DFT results

the aqueous cleavage of the Si-N bond of Si(NHSiH3)2(NH2)-NHSiH3 (a cluster model of silicon nitride) by OH⁻ with N(CH3)4⁺, 3 further explicit waters, etchant at 1 mol/L, its parts already together, associative path by ωB97M-V/SMD//B3LYP-D4 (remark: this method missed its lab check) -> Gibbs free energy of association of the separated reactants into the reactant complex at 25 °C 24.1 kJ/mol, Gibbs free energy of the first transition state (Si-O bond formation) relative to the separated reactants at 25 °C 45.0 kJ/mol, Gibbs free energy at 25 °C of adduct intermediate Int1 referenced to the infinitely separated reactants 22.5 kJ/mol, relative Gibbs energy of TS2 (hydrogen transfer, 25 °C, separated reactants as zero) 41.8 kJ/mol, free energy of intermediate 2 (an adduct) with respect to the isolated reactants at 25 °C 40.0 kJ/mol, ΔGPC relative to isolated reactants (T = 25 °C) -33.2 kJ/mol
the aqueous cleavage of the Si-Cl bond of Si(OH)3-Cl by water (helped by HF), 3 further explicit waters, etchant at 1 mol/L, direct path with no adduct by PBE0-D3(BJ)/SMD//B3LYP-D4 (remark: this method missed its lab check) -> Gibbs free energy of association of the separated reactants into the reactant complex at 25 °C 15.9 kJ/mol
the aqueous cleavage of the Si-N bond of SiF3-N(SiH3)2 (a cluster model of silicon nitride) by F⁻, 1 further explicit water, etchant at 1 mol/L, associative path by r²SCAN-D4/SMD//B3LYP-D4 (remark: this method missed its lab check; with so few waters the separated reactants lie too high, so the etchant seems too reactive) -> Gibbs free energy of association of the separated reactants into the reactant complex at 25 °C 28.5 kJ/mol, Gibbs free energy at 25 °C of adduct intermediate Int1 referenced to the infinitely separated reactants -78.8 kJ/mol, ΔG(separated reactants → transition state 2) for forming the Si–O bond at 25 °C -49.9 kJ/mol, free energy of intermediate 2 (an adduct) with respect to the isolated reactants at 25 °C -51.1 kJ/mol, Gibbs energy ΔG of transition state 3 (hydrogen transfer step) with respect to infinitely separated reactants at 25 °C -17.1 kJ/mol, Gibbs energy ΔG at 25 °C of the third intermediate (an adduct) referenced to infinitely separated reactants -68.9 kJ/mol
reaction of the F⁻ anion with AlF₂(H₂O)–NHAl(OH)₂(H₂O) (model compound for AlN) that cleaves the Al–N linkage in water, extra explicit waters: 3, etchant: 1 M, path: new group binds to the metal first by ωB97M-V/SMD//B3LYP-D4 (remark: this method missed its lab check; includes the metal's uptake of water; the metal may hold too few waters; forms with a further bridge, which can be much lower, were left out) -> Gibbs free energy of association of the separated reactants into the reactant complex at 25 °C -15.9 kJ/mol, Gibbs energy change at 25 °C on going from the separated reactants to transition state 1 (Al-F formation accompanied by 2 H transfers) 16.0 kJ/mol, Gibbs free energy change from the separated reactants to the bond-intact intermediate bearing a new non-water ligand on the metal center at 25 °C -40.3 kJ/mol, ΔG(isolated reactants → transition state 2) for cleavage of the Al–N bond at 25 °C 9.3 kJ/mol, ΔGPC relative to isolated reactants (T = 25 °C) -73.3 kJ/mol
aqueous oxidation of the Si-Si bond of SiH(SiH₃)F-SiH₃ (a silicon cluster model) by H₂O₂ with F⁻, nonconcerted oxidation, 3 additional explicit H₂O, 1 M preformed etchant complex by ωB97M-V/SMD//B3LYP-D4 (remark: this method missed its lab check) -> Gibbs free energy of association of the separated reactants into the reactant complex at 25 °C 11.8 kJ/mol, Gibbs free energy of the intermediate (adduct) relative to the separated reactants at 25 °C 16.3 kJ/mol, free energy of the second transition state (formation of the Si-O bond, cleavage of the Si-Si and O-O bonds and 3 hydrogen transfers) with respect to the isolated reactants at 25 °C 49.6 kJ/mol, ΔGPC relative to isolated reactants (T = 25 °C) -537.7 kJ/mol
aqueous Si-Si bond oxidation by H₂O₂ with added NH₃ in the SiH(OH)₂-SiH₃ cluster used to model silicon, nonconcerted oxidation, 3 additional explicit H₂O, 1 M preformed etchant complex by ωB97M-V/SMD//B3LYP-D4 (remark: this method missed its lab check) -> Gibbs free energy of association of the separated reactants into the reactant complex at 25 °C 21.2 kJ/mol, Gibbs free energy of the first transition state (Si-O bond formation) relative to the separated reactants at 25 °C 43.4 kJ/mol, Gibbs free energy of the intermediate (adduct) relative to the separated reactants at 25 °C 29.0 kJ/mol, free energy of the second transition state (formation of the Si-O bond, cleavage of the Si-Si and O-O bonds and 2 hydrogen transfers) with respect to the isolated reactants at 25 °C 46.1 kJ/mol, ΔGPC relative to isolated reactants (T = 25 °C) -533.6 kJ/mol
aqueous reaction of water with the SiGe model cluster Si(GeH₃)(OH)₂-GeH₃ that breaks the Si–Ge bond, associative reaction in pure water with 4 more waters included explicitly by PBE0-D3(BJ)/SMD//B3LYP-D4 (remark: this method missed its lab check) -> Gibbs free energy of association of the separated reactants into the reactant complex at 25 °C 11.1 kJ/mol, Gibbs free energy of the first transition state (Si-O bond formation) relative to the separated reactants at 25 °C 61.6 kJ/mol, Gibbs free energy at 25 °C of adduct intermediate Int1 referenced to the infinitely separated reactants 56.9 kJ/mol, ΔG(separated reactants → TS2) for Si–Ge bond cleavage with transfer of hydrogen at 25 °C 67.1 kJ/mol, G_rel of intermediate 2 after bond scission and attachment of a new group to the center (25 °C, reference: separated reactants) 45.9 kJ/mol, ΔGPC relative to isolated reactants (T = 25 °C) -63.8 kJ/mol
acid hydrolysis of the Si–Ge bond in the SiGe cluster model Si(OH)₃-GeH₃ by aqueous H₃O⁺, microsolvated by 3 extra waters, 1 mol/L etchant, associative route by ωB97M-V/C-PCM//B3LYP-D4 (remark: this method missed its lab check; probably too high, as the hydronium must stay beside the bond) -> Gibbs free energy of association of the separated reactants into the reactant complex at 25 °C 25.6 kJ/mol, Gibbs free energy of the first transition state (Si-O bond formation) relative to the separated reactants at 25 °C 87.7 kJ/mol, Gibbs free energy at 25 °C of adduct intermediate Int1 referenced to the infinitely separated reactants 88.6 kJ/mol, ΔG(separated reactants → TS2) for Si–Ge bond cleavage with transfer of hydrogen at 25 °C 141.5 kJ/mol, G_rel of intermediate 2 after bond scission and attachment of a new group to the center (25 °C, reference: separated reactants) 126.6 kJ/mol, ΔGPC relative to isolated reactants (T = 25 °C) -41.6 kJ/mol
Si–O bond cleavage in Si(OH)₃-OSi(OH)₃ (a cluster model of SiO₂) by H₃PO₄ in aqueous solution, microsolvated by 2 extra waters, 1 mol/L etchant, associative route by PBE0-D3(BJ)/SMD//B3LYP-D4 (remark: this method missed its lab check) -> Gibbs free energy of association of the separated reactants into the reactant complex at 25 °C -7.1 kJ/mol, Gibbs free energy of the first transition state (Si-O bond formation) relative to the separated reactants at 25 °C 40.8 kJ/mol, Gibbs free energy at 25 °C of adduct intermediate Int1 referenced to the infinitely separated reactants 36.5 kJ/mol, relative Gibbs energy of TS2 (hydrogen transfer, 25 °C, separated reactants as zero) 59.4 kJ/mol, free energy of intermediate 2 (an adduct) with respect to the isolated reactants at 25 °C 52.5 kJ/mol, G(TS3, Si-O breaking) − ΣG(isolated reactants) at 25 °C 72.8 kJ/mol
aqueous cleavage of the Si-H bond of Si-H at a corner of a ten-atom cage cut from silicon and capped with H, as on a (111) face (a cluster model of silicon) by F⁻ with NH4⁺, reactants plus 3 explicit H2O, preformed etchant complex conc. 1 M, associative mechanism by LC-ωPBE-D3(BJ)/SMD//B3LYP-D4 (remark: this method missed its lab check) -> Gibbs free energy of association of the separated reactants into the reactant complex at 25 °C 26.0 kJ/mol, Gibbs free energy of the intermediate (adduct) relative to the separated reactants at 25 °C 69.6 kJ/mol, G(TS2) − G(separated reactants) for the Si–H bond-breaking and H-transfer step at 25 °C 140.6 kJ/mol, ΔGPC relative to isolated reactants (T = 25 °C) 9.9 kJ/mol
the aqueous cleavage of the Si-Si bond of SiF2-Si on an edge of a ten-atom cage cut from silicon and capped with H, as on a (100) face (a cluster model of silicon) by HF with H3O⁺, 3 further explicit waters, etchant at 1 mol/L, its parts already together, associative path by LC-ωPBE-D3(BJ)/SMD//B3LYP-D4 (remark: this method missed its lab check) -> Gibbs free energy of association of the separated reactants into the reactant complex at 25 °C 35.8 kJ/mol, free energy of TS1 (Si–F formation with H transfer) relative to the isolated reactants at 25 °C 53.1 kJ/mol, Gibbs free energy at 25 °C of adduct intermediate Int1 referenced to the infinitely separated reactants 50.5 kJ/mol, G_rel of intermediate 2 after bond scission and attachment of a new group to the center (25 °C, reference: separated reactants) 113.2 kJ/mol, G_rel of the 3rd TS (2 H transfers, T = 25 °C, separated reactants as reference) 120.6 kJ/mol, ΔGPC relative to isolated reactants (T = 25 °C) -64.7 kJ/mol
the aqueous cleavage of the Si-Si bond of Si(SiH3)F2-SiH3 (a cluster model of silicon) by F⁻, 2 further explicit waters, etchant at 1 mol/L, associative path by PBE0-D3(BJ)/SMD//B3LYP-D4 (remark: this method missed its lab check) -> Gibbs free energy of association of the separated reactants into the reactant complex at 25 °C 22.9 kJ/mol, Gibbs free energy of the first transition state (Si-F bond formation) relative to the separated reactants at 25 °C 29.2 kJ/mol, Gibbs free energy at 25 °C of adduct intermediate Int1 referenced to the infinitely separated reactants -19.8 kJ/mol, Gibbs energy of the second transition state relative to the separated reactants (Si-O forms and Si-Si breaks, 25 °C) 43.8 kJ/mol, G_rel of intermediate 2 after bond scission and attachment of a new group to the center (25 °C, reference: separated reactants) 37.2 kJ/mol, G_rel of the 3rd TS (2 H transfers, T = 25 °C, separated reactants as reference) 31.7 kJ/mol
reaction of the F⁻ anion with GeH₂(SiH₃)–SiH₃ (model compound for SiGe) that cleaves the Ge–Si linkage in water, explicit solvation by 6 extra waters, 1 molar etchant, direct channel, not via an adduct by r²SCAN-D4/SMD//B3LYP-D4 (remark: this method missed its lab check) -> Gibbs free energy of association of the separated reactants into the reactant complex at 25 °C 21.1 kJ/mol, ΔG_INT1 vs. separate reactants (broken bond, new group on the central atom, 25 °C) 166.5 kJ/mol, G_rel of intermediate 2 after bond scission and attachment of a new group to the center (25 °C, reference: separated reactants) 161.8 kJ/mol, Gibbs energy ΔG of transition state 3 (hydrogen transfer step) with respect to infinitely separated reactants at 25 °C 155.7 kJ/mol, ΔGPC relative to isolated reactants (T = 25 °C) 53.1 kJ/mol
B-O bond-breaking reaction in wet etching of borosilicate glass (modeled as a B(OH)₂-OSi(OH)₃ cluster) by aqueous H₃PO₄, +1 explicit H2O, [etchant] = 1 M, associative route by ωB97M-V/SMD//B3LYP-D4 (remark: this method missed its lab check) -> Gibbs free energy of association of the separated reactants into the reactant complex at 25 °C 7.9 kJ/mol, Gibbs free energy of the first transition state (B-O bond formation) relative to the separated reactants at 25 °C 40.9 kJ/mol, Gibbs free energy of the intermediate (adduct) relative to the separated reactants at 25 °C 40.1 kJ/mol, ΔG(separated reactants → TS2) for B–O bond cleavage with transfer of hydrogen at 25 °C 49.8 kJ/mol, ΔGPC relative to isolated reactants (T = 25 °C) 19.1 kJ/mol
ethylenediamine-assisted hydrolysis of the Si–O bond in Si(OSiH₃)₃-OH (SiO₂ cluster model) in aqueous solution, microsolvated by 3 extra waters, 1 mol/L etchant, associative route by LC-ωPBE-D3(BJ)/SMD//B3LYP-D4 (remark: this method missed its lab check) -> Gibbs free energy of association of the separated reactants into the reactant complex at 25 °C -10.1 kJ/mol, free energy of TS1 (Si–O formation with H transfer) relative to the isolated reactants at 25 °C 45.2 kJ/mol, Gibbs free energy at 25 °C of adduct intermediate Int1 referenced to the infinitely separated reactants 38.3 kJ/mol, free energy of intermediate 2 (an adduct) with respect to the isolated reactants at 25 °C 17.5 kJ/mol, Gibbs energy ΔG of transition state 3 (hydrogen transfer step) with respect to infinitely separated reactants at 25 °C 40.8 kJ/mol, Gibbs energy ΔG at 25 °C of the third intermediate (an adduct) referenced to infinitely separated reactants 38.5 kJ/mol
aqueous Si(SiH₃)(OH)₂-H + NH₂O⁻ reaction (Si-H cleavage, Si cluster model), microsolvated by 3 extra waters, 1 mol/L etchant, associative route by ωB97M-V/C-PCM//B3LYP-D4 (remark: this method missed its lab check) -> Gibbs free energy of association of the separated reactants into the reactant complex at 25 °C -34.0 kJ/mol, free energy of TS1 (Si–O formation with H transfer) relative to the isolated reactants at 25 °C 5.9 kJ/mol, Gibbs free energy at 25 °C of adduct intermediate Int1 referenced to the infinitely separated reactants -18.3 kJ/mol, ΔG(isolated reactants → transition state 2) for cleavage of the Si–H bond at 25 °C 28.7 kJ/mol, G_rel of intermediate 2 after bond scission and attachment of a new group to the center (25 °C, reference: separated reactants) -2.5 kJ/mol, Gibbs energy ΔG of transition state 3 (hydrogen transfer step) with respect to infinitely separated reactants at 25 °C 1.6 kJ/mol
H₃PO₄ attack on the Si-O bond of SiF₂-O in the SiF₂O(SiH₂O)₃ ring, a cluster model of SiO₂, in water, microsolvated by 3 extra waters, 1 mol/L etchant, associative route by ωB97M-V/SMD//B3LYP-D4 (remark: this method missed its lab check) -> Gibbs free energy of association of the separated reactants into the reactant complex at 25 °C 14.6 kJ/mol, Gibbs free energy of the first transition state (Si-O bond formation) relative to the separated reactants at 25 °C 19.3 kJ/mol, Gibbs free energy at 25 °C of adduct intermediate Int1 referenced to the infinitely separated reactants 16.3 kJ/mol, free energy of intermediate 2 (an adduct) with respect to the isolated reactants at 25 °C 52.6 kJ/mol, G(TS3, Si-O breaking) − ΣG(isolated reactants) at 25 °C 58.1 kJ/mol, ΔGPC relative to isolated reactants (T = 25 °C) 37.7 kJ/mol
aqueous Ge-O scission with OH⁻ as the etching species (Ge(OH)₃-OGe(OH)₃ cluster for GeO₂), microsolvated by 6 extra waters, 1 mol/L etchant, associative route by ωB97M-V/SMD//B3LYP-D4 (remark: this method missed its lab check) -> Gibbs free energy of association of the separated reactants into the reactant complex at 25 °C -21.3 kJ/mol, free energy of TS1 (Ge–O formation with H transfer) relative to the isolated reactants at 25 °C -16.1 kJ/mol, Gibbs free energy of the intermediate (adduct) relative to the separated reactants at 25 °C -31.6 kJ/mol, ΔG(isolated reactants → transition state 2) for cleavage of the Ge–O bond at 25 °C -8.4 kJ/mol, ΔGPC relative to isolated reactants (T = 25 °C) -21.9 kJ/mol
nucleophilic cleavage by F⁻ of the Si–N bond in the Si(NH₂)₃-NH₂ cluster model of Si3N4 in aqueous media, microsolvated by 2 extra waters, 1 mol/L etchant, associative route by ωB97M-V/SMD//B3LYP-D4 (remark: this method missed its lab check) -> Gibbs free energy of association of the separated reactants into the reactant complex at 25 °C 29.6 kJ/mol, Gibbs free energy of the first transition state (Si-F bond formation) relative to the separated reactants at 25 °C 65.4 kJ/mol, Gibbs free energy at 25 °C of adduct intermediate Int1 referenced to the infinitely separated reactants 45.7 kJ/mol, relative Gibbs energy of TS2 (hydrogen transfer, 25 °C, separated reactants as zero) 47.4 kJ/mol, free energy of intermediate 2 (an adduct) with respect to the isolated reactants at 25 °C 37.6 kJ/mol, G(TS3, Si-N breaking) − ΣG(isolated reactants) at 25 °C 59.5 kJ/mol
Ge–O bond cleavage in Ge(OH)₃-OSiH₃ (a cluster model of SiGe oxide) by HF in aqueous solution, +1 explicit H2O, [etchant] = 1 M, associative route by ωB97M-V/SMD//B3LYP-D4 (remark: this method missed its lab check) -> Gibbs free energy of association of the separated reactants into the reactant complex at 25 °C 23.2 kJ/mol, Gibbs energy change at 25 °C on going from the separated reactants to transition state 1 (Ge-F formation accompanied by 2 H transfers) 45.0 kJ/mol, free energy of the second transition state (2 hydrogen transfers) with respect to the isolated reactants at 25 °C 40.5 kJ/mol, free energy of intermediate 2 (an adduct) with respect to the isolated reactants at 25 °C 18.5 kJ/mol, G(TS3, Ge-O breaking) − ΣG(isolated reactants) at 25 °C 24.7 kJ/mol, ΔGPC relative to isolated reactants (T = 25 °C) 18.6 kJ/mol
aqueous reaction of water with the SiCN model cluster SiF₃-N(CH₃)SiH₃ that breaks the Si–N bond, associative reaction in pure water with 3 more waters included explicitly by ωB97M-V/SMD//B3LYP-D4 (remark: this method missed its lab check) -> Gibbs free energy of association of the separated reactants into the reactant complex at 25 °C 23.2 kJ/mol, Gibbs free energy of the first transition state (Si-O bond formation) relative to the separated reactants at 25 °C 38.1 kJ/mol, Gibbs free energy at 25 °C of adduct intermediate Int1 referenced to the infinitely separated reactants 12.4 kJ/mol, relative Gibbs energy of TS2 (hydrogen transfer, 25 °C, separated reactants as zero) 40.9 kJ/mol, free energy of intermediate 2 (an adduct) with respect to the isolated reactants at 25 °C -23.9 kJ/mol, ΔGPC relative to isolated reactants (T = 25 °C) -63.1 kJ/mol
the aqueous cleavage of the Si-Si bond of SiF2-Si on an edge of a ten-atom cage cut from silicon and capped with H, as on a (100) face (a cluster model of silicon) by OH⁻ with N(CH3)4⁺, 3 further explicit waters, etchant at 1 mol/L, its parts already together, associative path by LC-ωPBE-D3(BJ)/SMD//B3LYP-D4 (remark: this method missed its lab check) -> Gibbs free energy of association of the separated reactants into the reactant complex at 25 °C 27.5 kJ/mol, Gibbs free energy at 25 °C of adduct intermediate Int1 referenced to the infinitely separated reactants -59.0 kJ/mol, Gibbs free energy of TS2 (Si–Si bond cleavage) relative to the separated reactants at 25 °C -21.8 kJ/mol, G_rel of intermediate 2 after bond scission and attachment of a new group to the center (25 °C, reference: separated reactants) -29.3 kJ/mol, Gibbs energy ΔG of transition state 3 (hydrogen transfer step) with respect to infinitely separated reactants at 25 °C -31.2 kJ/mol, ΔGPC relative to isolated reactants (T = 25 °C) -146.2 kJ/mol
aqueous Ge-Si scission with NH₂O⁻ as the etching species (Ge(SiH₃)₃-SiH₃ cluster for SiGe), explicit solvation by 3 extra waters, 1 molar etchant, direct channel, not via an adduct by LC-ωPBE-D3(BJ)/SMD//B3LYP-D4 (remark: this method missed its lab check) -> Gibbs free energy of association of the separated reactants into the reactant complex at 25 °C 30.2 kJ/mol, Gibbs free energy of the intermediate (bond cleaved, new group on the central atom) relative to the separated reactants at 25 °C 135.0 kJ/mol, ΔG‡ of TS2 (Ge–O bond making with H transfer, 25 °C) measured from the separated reactants 148.3 kJ/mol, ΔGPC relative to isolated reactants (T = 25 °C) 66.2 kJ/mol
HF₂⁻ cleavage of Si-C in Si(OH)₃-CF₃(aq), a cluster model of a low-κ film as made or after plasma, microsolvated by 3 extra waters, 1 mol/L etchant, associative route by PBE0-D3(BJ)/SMD//B3LYP-D4 (remark: this method missed its lab check) -> Gibbs free energy of association of the separated reactants into the reactant complex at 25 °C -0.5 kJ/mol, free energy of TS1 (Si–F formation with H transfer) relative to the isolated reactants at 25 °C 19.7 kJ/mol, Gibbs free energy of the intermediate (adduct) relative to the separated reactants at 25 °C -5.7 kJ/mol, G(TS2) − ΣG(isolated reactants) for Si–C bond breaking with H transfer at 25 °C 62.0 kJ/mol, ΔGPC relative to isolated reactants (T = 25 °C) -110.0 kJ/mol